Simulation summary

1. Al₂Mo₅ in #12: r2SCAN mean distance from the Al site to its 14 nearest neighbours 2.910 Å